perovskite superlattice with BaTiO3 and BaSnO3 layered parallel to the (111) plane, 1 and 1 cation planes in turn, stress-free by PBEsol (remark: not checked against measurements) -> relative energy ΔE referenced to 0.5 perovskite BaTiO3 and 0.5 perovskite BaSnO3 -34.4 meV per formula unit